Computed values

Lu3Sc5Te [P-62m] by SevenNet-0 (machine-learned potential) → G$_{VRH}$ 13.24 GPa, aggregate Young's modulus Y (VRH) 36.98 GPa, elastic tensor component C$_{11}$ 82.59 GPa, elastic tensor component C$_{12}$ 54.42 GPa, elastic tensor component C$_{13}$ 46.52 GPa, elastic tensor component C$_{33}$ 76.31 GPa
MgCdCl4 [C2/m] by PET-OMAD-S+D3(BJ) (machine-learned potential) → G$_{VRH}$ 13.40 GPa, aggregate Young's modulus Y (VRH) 34.19 GPa, Poisson's ratio ν$_{H}$ in the Hill approximation 0.276
AlN [F-43m] by DFT-PBE → G$_{VRH}$ 118.3 GPa, aggregate Young's modulus Y (VRH) 294.4 GPa, elastic tensor component C$_{11}$ 277.9 GPa, elastic tensor component C$_{12}$ 149.0 GPa, elastic tensor component C$_{44}$ 177.4 GPa, Poisson's ratio ν$_{H}$ in the Hill approximation 0.244; vs observed: AlN (P63mc): shear modulus 131 GPa (ceramic, average over several tests, plate impact tests), Young's modulus 310 GPa (ceramic, 99.8% pure); AlN (wurtzite, P63mc): Poisson's ratio 0.239
Cd1 Mg2 O5 Zn2 [Cm] by SevenNet-0 (machine-learned potential) → G$_{VRH}$ 36.46 GPa, aggregate Young's modulus Y (VRH) 98.87 GPa, Poisson's ratio ν$_{H}$ in the Hill approximation 0.356
TiCuAl [P3m1] by PET-OMAD-S (machine-learned potential) → G$_{VRH}$ 32.93 GPa, aggregate Young's modulus Y (VRH) 89.90 GPa, elastic tensor component C$_{11}$ 168.3 GPa, elastic tensor component C$_{12}$ 82.77 GPa, elastic tensor component C$_{13}$ 69.95 GPa, elastic tensor component C$_{33}$ 220.9 GPa
Ga1 O3 V1 [R$\bar{3}$] by SevenNet-0 (machine-learned potential) → G$_{VRH}$ 46.30 GPa, aggregate Young's modulus Y (VRH) 128.6 GPa, elastic tensor component C$_{11}$ 269.2 GPa, elastic tensor component C$_{12}$ 188.4 GPa, elastic tensor component C$_{13}$ 142.7 GPa, elastic tensor component C$_{33}$ 256.6 GPa
Cd1 H4 Mg1 O4 [C2/m] by vdW-DF-C09 → G$_{VRH}$ 37.60 GPa, aggregate Young's modulus Y (VRH) 94.51 GPa, Γ-point frequency of the computational cell's topmost phonon branch 3553 cm⁻¹, Poisson's ratio ν$_{H}$ in the Hill approximation 0.257
Ge1 Pd1 Pt2 Si3 Ti1 [Pm] by PET-OMAD-S (machine-learned potential) → G$_{VRH}$ 53.41 GPa, aggregate Young's modulus Y (VRH) 143.8 GPa, Γ-point frequency of the computational cell's topmost phonon branch 386.2 cm⁻¹
Nb3TaAl8 [Cm] by PET-OMAD-S (machine-learned potential) → G$_{VRH}$ 65.92 GPa, aggregate Young's modulus Y (VRH) 169.0 GPa, Γ-point frequency of the computational cell's topmost phonon branch 401.1 cm⁻¹
Ga3 In9 La2 [Cm] by PET-OMat-S (machine-learned potential) → G$_{VRH}$ 21.60 GPa, aggregate Young's modulus Y (VRH) 56.17 GPa, Γ-point frequency of the computational cell's topmost phonon branch 196.8 cm⁻¹, mixing enthalpy with respect to P4/nbm LaIn$_{6}$ and P4/nbm LaGa$_{6}$ 14.37 meV/atom, Poisson's ratio ν$_{H}$ in the Hill approximation 0.300, longitudinal wave velocity of the polycrystalline aggregate 3.315 km s⁻¹
ScGaF6 [R-3] by DFT-PBE → G$_{VRH}$ 26.45 GPa, aggregate Young's modulus Y (VRH) 54.83 GPa, mixing enthalpy with respect to R$\bar{3}$c GaF$_{3}$ and R$\bar{3}$c ScF$_{3}$ -5.868 meV/atom, Poisson's ratio ν$_{H}$ in the Hill approximation 0.036, longitudinal wave velocity of the polycrystalline aggregate 4.119 km s⁻¹, shear sound speed (polycrystalline) 2.857 km s⁻¹
fcc Al by MACE-MPA-0 (machine-learned potential) → G$_{VRH}$ 27.56 GPa, aggregate Young's modulus Y (VRH) 74.34 GPa, elastic tensor component C$_{11}$ 115.0 GPa, elastic tensor component C$_{12}$ 65.06 GPa, elastic tensor component C$_{44}$ 29.42 GPa, Poisson's ratio ν$_{H}$ in the Hill approximation 0.348; vs observed: shear modulus 26 GPa (typical value), Young's modulus 70 GPa (fcc), C11 108 GPa (fcc, single crystal, 298 K), C12 61 GPa (single crystal, 300 K), C44 28.5 GPa (fcc), Poisson's ratio 0.33 (fcc)
Fe1 In2 O4 [Fd$\bar{3}$m] by SevenNet-0 (machine-learned potential) → G$_{VRH}$ 39.97 GPa, aggregate Young's modulus Y (VRH) 108.5 GPa, elastic tensor component C$_{11}$ 162.7 GPa, elastic tensor component C$_{12}$ 108.7 GPa, elastic tensor component C$_{44}$ 51.95 GPa, Poisson's ratio ν$_{H}$ in the Hill approximation 0.357
Bi1 F4 Na1 [R$\bar{3}$m] by SevenNet-0 (machine-learned potential) → G$_{VRH}$ 22.65 GPa, aggregate Young's modulus Y (VRH) 58.39 GPa, elastic tensor component C$_{11}$ 96.20 GPa, elastic tensor component C$_{12}$ 38.78 GPa, elastic tensor component C$_{13}$ 24.47 GPa, elastic tensor component C$_{33}$ 61.98 GPa
N3 Nb1 Ti2 [I4/mmm] by PET-OMAD-S (machine-learned potential) → G$_{VRH}$ 145.6 GPa, aggregate Young's modulus Y (VRH) 367.8 GPa, elastic tensor component C$_{11}$ 443.8 GPa, elastic tensor component C$_{12}$ 231.9 GPa, elastic tensor component C$_{13}$ 99.28 GPa, elastic tensor component C$_{33}$ 581.3 GPa
Na2CdSnSe4 [C2/m] by PET-OMat-S (machine-learned potential) → G$_{VRH}$ 18.76 GPa, aggregate Young's modulus Y (VRH) 47.75 GPa